{"formula": "ordered GeSe0.75S0.25", "sg": "P-1, triclinic", "case": "Cr at an interstitial site, alloy with ordered site occupancies", "xc": "HSE06 hybrid DFT", "d_min(Cr–S), q = +2 [Å]": 2.34, "d_min(Cr–S), q = +1 [Å]": 2.28, "d_min(Cr–S), q = 0 [Å]": 2.28}
{"formula": "α-aluminium trifluoride", "case": "Ta dopant on an Al site", "xc": "DD-RSH-CAM", "remark": "spin-orbit coupling matters here, and is left out; less sure for a partly filled d or f shell; the host's gap may be too wide", "(+2/+1) level relative to the valence band maximum [eV]": 7.37, "(+2/+1) level's depth below the conduction band minimum [eV]": 8.15, "(+1/0) level relative to the valence band maximum [eV]": 9.96, "(+1/0) level's depth below the conduction band minimum [eV]": 5.56, "(0/−1) level relative to the valence band maximum [eV]": 13.18, "(0/−1) level's depth below the conduction band minimum [eV]": 2.34}
{"formula": "elementary step CH2CHCHCH2* + O* → CH2CHCHCH* + OH* on Ru(10-11)", "xc": "harmonic transition-state theory on optB88-vdW//rev-vdW-DF2", "remark": "the same calculation in rev-vdW-DF2 missed its lab check on barriers", "log10 k_fwd (s⁻¹ per site, unit coverages) at 200 °C": 0.4, "log10 k_fwd (s⁻¹ per site, unit coverages) at 300 °C": 2.7, "log10 k_fwd (s⁻¹ per site, unit coverages) at 400 °C": 4.3, "common logarithm of the rate constant of the back reaction in s⁻¹ per site, at 300 °C and unit coverages": 4.7}
{"formula": "perovskite CaTiO3 supercell of 8 formula units with 1 Ti replaced by Mg and 1 O removed", "case": "most stable configuration found, fully relaxed, P1 symmetry, pseudocubic a ≤ b ≤ c", "xc": "r²SCAN+rVV10", "remark": "not checked against measurements; the cell is polar, so this may be a frozen ferroelectric's response; includes local shifts around the defects", "ionic polarization P_ion (nominal charges) [μC cm⁻²]": 6.8}
{"formula": "ordered Hf0.5Zr0.5O2", "sg": "Pc, monoclinic", "case": "F dopant on an O site, polar orthorhombic phase, Hf and Zr in alternate (001) planes, charge -1, on the O site with 2 Zr at 2.03 to 2.16 Å and 1 Hf at 2.13 Å, atom: O with 2 Zr at 2.08 to 2.21 Å, 2 Hf at 2.10 to 2.61 Å, 1 F at 2.44 Å and 2 O at 2.49 to 2.57 Å, 2.4 Å from the defect", "xc": "r²SCAN ΔSCF", "remark": "such values missed their lab check", "O 1s binding energy shift with respect to the corresponding site in the pristine bulk [eV]": -0.21, "O 1s core-level binding energy shift relative to the average over O sites in the perfect crystal [eV]": -0.43, "initial-state component of the oxygen 1s XPS chemical shift, referenced to the same crystallographic site in the defect-free host [eV]": -0.09, "final-state term of the O 1s CLS (referenced to the equivalent site in the defect-free bulk) [eV]": -0.12}
{"formula": "amorphous SiO2 slab bearing 4.1 OH per square nanometer of surface", "case": "band of the Si-O stretch of OH bonded to Mo and Si (mixed with the motion of the slab's own bonds; one mode per cell) at the reacting site before the step O-H* + O-MoCl4* → (O)2MoCl3* + HCl (earlier: MoCl5 binds at O-H and loses Cl as HCl), lateral cell size 1.5 nm²", "xc": "DFT (PBEsol)", "remark": "one small patch, and a learned potential made the glass", "average bond length for the stretching mode [Å]": 1.674}
{"formula": "the sublimation CdCl2(s) → CdCl2(g)", "case": "layered structure, space group R-3m, 1 formula unit per primitive cell", "xc": "rev-vdW-DF2", "remark": "this method missed its lab check on differences between like compounds", "change in zero-point vibrational energy (ZPVE) upon sublimation [kJ/mol]": -2.2}
{"formula": "GaN with SiO2 films on its polar faces", "case": "Si atom (bonded to 4 O at 1.57 to 1.82 Å; 2.8 Å from the defect's centre; 4.0 Å into the amorphous SiO2 from the interface at the Ga face (0001) of GaN) at an O vacancy (charge +2; 3.6 Å into the amorphous SiO2 from the interface at the Ga face (0001) of GaN) in a stack", "xc": "PBEsol ΔSCF on HSE06 geometries", "remark": "atoms' shifts narrowly missed their lab check; one small model of the interface; atoms move off their sites; the frozen core made Si's shifts 12% too large in test molecules", "Si 2p chemical shift relative to the same atom in the absence of the defect [eV]": 1.84, "initial-state term of ΔE_B(Si 2p) relative to the same atom in the defect-free model [eV]": 1.92, "final-state component of the Si 2p CLS vs. the same atom in the defect-free cell [eV]": -0.08}
{"formula": "Si(110), each top Si atom capped by one H, after adsorption of 1.6 HCl nm⁻²", "case": "lateral cell area of 1.25 nm²", "xc": "r²SCAN+rVV10", "remark": "a rebuilt layer, which a real surface needn't reach; from a provisional projection", "ICOHP(Cl-Si), mean for added Cl bonded to 1 Si [eV]": -7.16, "mean ICOBI per Cl–Si bond, added Cl with 1 Si neighbours": 0.89}
{"formula": "Si3H8* + Cl* -> SiH3SiH2SiH2* + HCl* step on the Si-terminated CoSi2(111) slab", "xc": "r²SCAN+rVV10//rev-vdW-DF2", "remark": "the same calculation in rev-vdW-DF2 missed its lab check; an adsorbed state has a lower form, perhaps behind a barrier; a lower path, on which other bonds change too, may exist; a lower minimum lies just before the saddle; DFT didn't follow the whole path", "transition-state energy relative to the separately adsorbed reactants [eV]": 0.87}
{"formula": "Ir(111) (clean surface)", "case": "surface Ir atom (bonded to 9 Ir, and to S of the adsorbate; 0.1 Å above the adsorbate-free surface's top heavy atom) beside intact adsorbed EtSH, surface coverage 0.98 nm⁻²", "xc": "r²SCAN+rVV10", "minimum Ir–Ir bond length [Å]": 2.73, "upper end of the Ir–Ir bond-length range [Å]": 2.77, "bond length between surface Ir and adsorbate S [Å]": 2.31}
{"formula": "gas-phase reaction Hf(CH3O)3Cp + SiH3OH → Hf(OSiH3)(CH3O)3 + CpH", "case": "second reactant: a molecular model of a lone silanol, in its smallest model; surface modeled: silica", "xc": "r²SCAN-D4//ωB97X-D3(BJ)", "remark": "not checked against measurements", "reaction enthalpy ΔH_r (298 K) [kJ/mol]": -18.0}
{"formula": "SiC", "sg": "P63mc", "case": "Si vacancy at the Si core of the Frank partial of vacancy type, 4H polytype, Burgers vector 1/4[0001], line along ⟨11-20⟩, fault plane (0001), lowest core structure found, one defect per 12.3 Å of line", "xc": "r2SCAN meta-GGA", "remark": "this method missed its lab check in Si; a neighbour fills the vacancy at the core or in the bulk", "defect–dislocation binding energy for q = +1, positive for attraction [eV]": 3.63, "defect–dislocation binding energy for q = +2, positive for attraction [eV]": 3.50, "defect–dislocation binding energy for q = 0, positive for attraction [eV]": 4.05, "defect–dislocation binding energy for q = -1, positive for attraction [eV]": 3.61, "defect–dislocation binding energy for q = -2, positive for attraction [eV]": 3.89}
{"formula": "gas-phase reaction TaCl4(OMe) → TaCl3(OMe) + Cl", "xc": "PBE0-D3(BJ)", "Ta-L bond length in the reactant (L = leaving ligand, bound through Cl) [Å]": 2.334, "Σ(Wiberg-Mayer bond orders) to the leaving ligand": 0.89, "relaxed force constant of the breaking bond [N/m]": 219, "net charge on the dissociating ligand in the undissociated reactant from Bader analysis [e]": -0.59, "D_e to unrelaxed fragments [kJ/mol]": 482}
{"formula": "antiparallel bilayer of H-MoTe2 in AbA CbC stacking", "case": "site letters run upward through the stack, cations lowercase and anions uppercase", "xc": "HSE06 on r²SCAN+rVV10 geometries", "remark": "not checked against measurements", "calculated electronic band gap [eV]": 1.50}
{"formula": "subsurface interstitial N under the Al-terminated RuAl(100) surface", "case": "the most weakly bound atom of an adsorbed layer of 9.8 N atoms/nm² (7 per cell), with the others left on the surface, most stable site up to 2.15 Å deep", "xc": "rev-vdW-DF2", "largest shift in a host atom's position caused by all nitrogen atoms in the cell [Å]": 0.81, "lattice distortion energy of the host per cell, induced by all N atoms together [eV]": 4.98}
{"formula": "Ni5LaP3", "sg": "Cmcm, orthorhombic", "case": "after r2SCAN structural relaxation, unit cell with a < c < b", "xc": "LAK + Boltzmann transport with a constant mean free path", "remark": "not checked against measurements", "transverse ordinary magnetoresistance Δρ/ρ_0 (three-axis mean, B × mean free path = 100 T·nm) [%]": 2.1, "transverse ordinary magnetoresistance Δρ/ρ_0 (three-axis mean, B × mean free path = 1000 T·nm) [%]": 42, "orbital Δρ_∥/ρ_0 averaged over three axes at Bℓ = 100 T·nm [%]": 0.80, "orbital Δρ_∥/ρ_0 averaged over three axes at Bℓ = 1000 T·nm [%]": 13}
{"formula": "amorphous InGaZnO4 bearing 6.9 OH groups per square nanometer", "case": "adsorbed product of the step O-H* + AlMe3 → O-AlMe2* + CH4, surface coverage 0.86 nm⁻²", "xc": "r²SCAN on r²SCAN+rVV10 geometries", "remark": "one small patch, and a learned potential made the glass; the surface is metastable, as it has a lower form; the product may have lower forms", "adsorbate-induced vacuum level shift relative to the adsorbate-free surface [eV]": 0.39}
{"formula": "third transition state in the aqueous cleavage of the Si-N bond of SiF2-NH in the ring SiF2NH(SiH2NH)2 (a cluster model of silicon nitride) by HF", "case": "3 further explicit waters, etchant at 1 mol/L, associative path; at this point: Si-O forms", "xc": "B3LYP-D4/C-PCM", "Si–N(leaving group) distance [Å]": 1.904, "magnitude of the imaginary wavenumber [1/cm]": 60, "Si···O distance for the bond being formed [Å]": 3.039, "bond angle between the attacking and departing groups [°]": 69}
{"formula": "β-gallium sesquioxide", "case": "complex of an O interstitial and a Si dopant on a Ga site, charge +1, on the Ga site with 4 O at 1.84 to 1.87 Å and the O site with 3 Ga at 1.84 to 1.94 Å, atom: O with 1 O at 1.44 Å and 2 Ga at 1.93 Å, bonded to the defect's own O", "xc": "r2SCAN meta-GGA", "ground-state Bader charge of O [e]": -0.71, "O Bader charge variation ΔQ with respect to the perfect lattice [e]": 0.59}
{"formula": "zinc blende AlN co-doped with 8.33% Ca and 8.33% Zr on the cation sites", "case": "zero stress, one Al40Ca4Zr4N48 special quasirandom structure (SQS)", "xc": "HSE06 on r²SCAN+rVV10 geometries", "remark": "this method missed its lab check", "calculated electronic band gap (counting any defect levels) [eV]": 3.05}
{"formula": "bilayer MoS2 (0° twist, sliding from AbA BcB to AbA CaC)", "case": "P_⊥ = 1 GPa, sites bottom → top, anions uppercase", "xc": "optB86b-vdW", "remark": "not checked against measurements; sensitive to the choice of valence shells", "shear domain-wall energy per unit length in the FK model [eV/nm]": 1.107, "tensile domain wall energy γ_DW from the Frenkel-Kontorova model [eV/nm]": 1.789, "width of a tensile domain wall in the Frenkel–Kontorova model [nm]": 5.39}
{"formula": "hydroxylated monoclinic HfO2(-111) at 2.3 terminal and 2.3 bridging OH per 100 Å², after adsorbing 6.1 HF per 100 Å²", "case": "lateral cell area of 1.31 nm²", "xc": "rev-vdW-DF2//r²SCAN+rVV10", "remark": "a rebuilt layer, which a real surface needn't reach", "surface-modification-induced change in vacuum level relative to the electrostatic potential at the slab center [eV]": 0.16}
{"formula": "isolated He⁰–Sb⁰ atom pair", "case": "lowest state found, referenced to the free atoms", "xc": "scalar-relativistic LDA", "remark": "not checked against measurements", "interaction energy at a separation of 0.1 Å [eV]": 6845.9, "interaction energy at a separation of 0.125 Å [eV]": 4728.0, "interaction energy at a separation of 0.15 Å [eV]": 3448.1, "interaction energy at a separation of 0.2 Å [eV]": 2055.4, "interaction energy at a separation of 0.25 Å [eV]": 1329.2, "interaction energy at a separation of 0.3 Å [eV]": 890.5}
{"formula": "CH4 on fluorinated wurtzite ZnO(10-10), surface F density 11.9 × 10¹⁴ cm⁻²", "case": "adsorbed without dissociation, 0.75/nm²", "xc": "r²SCAN+rVV10", "remark": "the surface is metastable, as it has a lower form", "distortion energy of the surface on adsorption [eV]": 0.01, "ΔE_def of the adsorbate [eV]": 0.00, "E_int between the deformed adsorbate and surface [eV]": -0.23, "ΔE_c,nl on adsorption (nonlocal dispersion term) [eV]": -0.13, "ΔZPE of adsorption [eV]": 0.03, "highest harmonic wavenumber of the adsorbate [1/cm]": 3152}
{"formula": "Cu(111) (clean surface)", "case": "In atom (bonded to 3 C, and to 3 Cu of the surface) of intact adsorbed InMe3, surface coverage 1.14 nm⁻²", "xc": "RPBE ΔSCF on r²SCAN+rVV10 geometries", "remark": "its lab check passed, but had no case like this; its calibration, in a metal, may not carry over; at best metastable, as a reacted form is lower", "In 3d5/2 core-level binding energy relative to E_F (calibrated against one experimental peak) [eV]": 443.09}
{"formula": "SiO2-covered Si(001) (model #2)", "case": "Si atom (bonded to 1 H at 1.49 Å, 1 O at 1.63 Å and 2 Si at 2.29 to 2.32 Å; bonded to the added H; 2.3 Å into the Si from the interface) at an O vacancy with added H (charge 0; spin moment 1 μB; 1.1 Å into the Si from the interface) in a stack", "xc": "HSE06 ΔSCF", "remark": "atoms' shifts narrowly missed their lab check; one small model of the interface; the mean of any spin-split line; the passivant doesn't stay bonded at the defect; the frozen core made Si's shifts 12% too large in test molecules", "Si 2p core-level shift relative to the mean binding energy inside defect-free Si [eV]": 0.69}
{"formula": "rhombohedral lanthanum aluminium oxide", "sg": "R-3c, rhombohedral", "case": "Sn dopant on a La site", "xc": "r2SCAN meta-GGA", "net atomic charge of Sn from Bader analysis, defect charge state +1 [e]": 2.42, "net atomic charge of Sn from Bader analysis, defect charge state -1 [e]": 1.44}
{"formula": "bare Mo(110)", "case": "MoOCl4 adsorbed on a full inhibitor layer of trimethoxy(propyl)silane (bound by Si(nPr)(OMe)3 → SiC5H13O2* + CH2O* + ½ H2; 2.0 per nm²), less one molecule per cell,, 1.54 nm² cell", "xc": "r²SCAN+rVV10", "closest approach of the molecule's O to any surface Mo atom [Å]": 2.00, "d_min(Mo_mol–Mo_surf) [Å]": 2.56, "height of the precursor Mo atom above the topmost heavy atom of the undisturbed layer [Å]": -3.2, "net Bader charge on the adsorbed molecule [e]": -2.41}
{"formula": "beta-Si3N4 (0001) (clean surface)", "case": "N atom (bonded to 2 C and Si, and to Si of the surface) of intact adsorbed SiMe3(NMe2), surface coverage 0.67 nm⁻²", "xc": "r²SCAN+rVV10", "remark": "the surface is metastable, as it has a lower form; at best metastable, as a reacted form is lower", "internuclear distance of the nitrogen-carbon bond [Å]": 1.51, "internuclear distance of the nitrogen-silicon bond [Å]": 1.90, "nitrogen–silicon bond distance to the surface [Å]": 1.91, "perpendicular height above the outermost heavy atom of the adsorbate-free substrate [Å]": 1.6}
{"formula": "a-SiBCN (8 at.% H, Si28B24N54C8H10 supercell)", "case": "one CH4 molecule", "xc": "rev-vdW-DF2 on r²SCAN+rVV10 geometries", "remark": "not checked against measurements; the glass is a bond-switching model; for the intact gas, which may also react with the glass", "gas permeation barrier, taken as the maximum insertion energy along the easiest path through the glass with respect to the free gas (median of 5 supercells) [eV]": 2.09}
{"formula": "gaseous hexafluorobutadiene (C4F6)", "case": "F atom (bonded to C; F-C 1.31 Å; one of 4 alike), isolated gas-phase molecule", "xc": "HSE06 ΔSCF on r²SCAN+rVV10 geometries", "vacuum-referenced F 1s core-level binding energy calibrated against one experimental peak [eV]": 694.82, "F 1s binding energy minus that of F bonded to H in gaseous HF [eV]": 0.51}